Computed values

ZrCp(NMe2)3 adsorbed on bare Ni(111), not dissociated, surface concentration 1.20E14 cm-2 by r2SCAN+rVV10 => shortest bond from adsorbate N to surface Ni 2.08 Å, largest change in zirconium-nitrogen bond length on adsorption 0.094 Å, largest change in zirconium-carbon bond length on adsorption 0.089 Å, largest change in carbon-nitrogen bond length on adsorption 0.019 Å